* the product complex of the gas-phase reaction Hf(CH3)2Cp2 + SiH(OSiH3)3 → Hf(Si(OSiH3)3)(CH3)2Cp + CpH, singlet; second reactant: a molecular model of a hydride; surface modeled: silica: ωB97X-D3(BJ) H–C distance (bond formed in the reaction) 1.10 Å, Mayer bond order of the H–C bond formed in the reaction 0.91
* the transition state of the gas-phase reaction Hf(CH3O)3Cp + cyclo[NHSiH2NHSiH2] → Hf(cyclo[NSiH2NHSiH2])(CH3O)3 + CpH, singlet path; second reactant: a molecular model of a silazane ring of two Si; surface modeled: silicon nitride: ωB97X-D3(BJ) H···C separation in the nascent bond 1.28 Å, Mayer bond order (MBO) of the H–C bond being formed 0.62
* transition state of the gas-phase protolysis Ru(C2H5)Cp(CO)2 + N2H4 → Ru(NH2NH)(C2H5)(CO)2 + CpH, singlet-state reaction: ωB97X-D3(BJ) H···C separation in the nascent bond 1.35 Å, Mayer bond order (MBO) of the H–C bond being formed 0.56
* reactant complex for Al(CH₃)₃ + Si(NH₂)(OSiH₃)₃ → Al(NHSi(OSiH₃)₃)(CH₃)₂ + CH₄ in the gas phase, singlet; second reactant: a molecular model of an amino group on oxide; surface modeled: silicon oxynitride: ωB97X-D3(BJ) H–C distance (bond formed in the reaction) 2.94 Å, Mayer bond order of the H–C bond formed in the reaction 0.00
* first-order saddle point along the gas-phase silylation pathway from SiH(CH₃)₃ + SiH₄ to CH₃SiH(CH₃)SiH₃ + CH₄, singlet-state reaction: ωB97X-D3(BJ) H···C separation in the nascent bond 1.32 Å, Mayer bond order (MBO) of the H–C bond being formed 0.43
* the transition state of the gas-phase addition MoO2I2 + HCHO → Mo(HCOO)(OH)I2, singlet path, step 2 of 2: ωB97X-D3(BJ) H-C internuclear distance for the bond broken in going from reactants to products 1.47 Å, hydrogen-carbon bond order from Mayer analysis for the bond that the reaction breaks 0.48, H–O distance (bond formed in the reaction) 1.32 Å, Mayer bond order of the H–O bond formed in the reaction 0.44, C–O distance (bond formed in the reaction) 1.33 Å, Mayer bond order of the C–O bond formed in the reaction 1.05
* transition state for conversion of Co(CH₂CHCH₂)(CO)₃ and HCl into CoCl(CO)₃ and CH₃CHCH₂ by homogeneous vapor-phase protonolysis, singlet-state reaction: ωB97X-D3(BJ) H···C separation in the nascent bond 1.47 Å, Mayer bond order (MBO) of the H–C bond being formed 0.37
* the reactant complex of the gas-phase addition WO2Cl2 + HCHO → W(HCOO)(OH)Cl2, singlet: ωB97X-D3(BJ) H-C internuclear distance for the bond broken in going from reactants to products 1.11 Å, hydrogen-carbon bond order from Mayer analysis for the bond that the reaction breaks 0.93, H–O distance (bond formed in the reaction) 2.40 Å, Mayer bond order of the H–O bond formed in the reaction 0.00, C–O distance (bond formed in the reaction) 4.97 Å, Mayer bond order of the C–O bond formed in the reaction 0.00
* reactant complex of the gas-phase reaction HfCpCl3 + SiH3OH → Hf(OSiH3)Cl3 + CpH, singlet; second reactant: a molecular model of a lone silanol, in its smallest model; surface modeled: silica: ωB97X-D3(BJ) H–C distance (bond formed in the reaction) 3.38 Å, Mayer bond order of the H–C bond formed in the reaction 0.00
* transition state of the gas-phase protolysis CoCp(CO)2 + HCl → CoCl(CO)2 + CpH, singlet-state reaction: ωB97X-D3(BJ) H···C separation in the nascent bond 1.26 Å, Mayer bond order (MBO) of the H–C bond being formed 0.58
* product complex of the gas-phase silylation Ir(C2H4)2Cp + SiH4 → Ir(C2H4)2(SiH3) + CpH, calculated as a singlet: ωB97X-D3(BJ) H–C distance (bond formed in the reaction) 1.10 Å, Mayer bond order of the H–C bond formed in the reaction 0.95
* the transition state of the gas-phase protolysis Ru(C2H5)Cp(CO)2 + HN(CH3)2 → Ru(N(CH3)2)Cp(CO)2 + C2H6, singlet path: ωB97X-D3(BJ) H···C separation in the nascent bond 1.41 Å, Mayer bond order (MBO) of the H–C bond being formed 0.57
* the transition state of the gas-phase silylation Al(CH3)2Cl + SiHCl3 → Al(SiCl3)(CH3)Cl + CH4, singlet path: ωB97X-D3(BJ) H···C separation in the nascent bond 1.51 Å, Mayer bond order (MBO) of the H–C bond being formed 0.30
* reactant complex of the gas-phase reaction Hf(CH3O)3Cp + SiH3OH → Hf(OSiH3)(CH3O)3 + CpH, singlet; second reactant: a molecular model of a lone silanol, in its smallest model; surface modeled: silica: ωB97X-D3(BJ) H–C distance (bond formed in the reaction) 3.49 Å, Mayer bond order of the H–C bond formed in the reaction 0.00
* the transition state of the gas-phase addition RuO4 + CH3OH → RuO2(OHCH2O)(OH), singlet path: ωB97X-D3(BJ) (remark: spin-contaminated) breaking H–C bond length 1.26 Å, Mayer bond order (MBO) of the H–C bond being broken 0.67, H···O separation in the nascent bond 1.31 Å, Mayer bond order (MBO) of the H–O bond being formed 0.35, C···O separation in the nascent bond 2.91 Å, Mayer bond order (MBO) of the C–O bond being formed 0.04
* transition state of the gas-phase protolysis Ru(C2H5)Cp(CO)2 + CH3CH(CH3)OH → Ru(CH3CH(CH3)O)Cp(CO)2 + C2H6, singlet-state reaction: ωB97X-D3(BJ) H···C separation in the nascent bond 1.29 Å, Mayer bond order (MBO) of the H–C bond being formed 0.52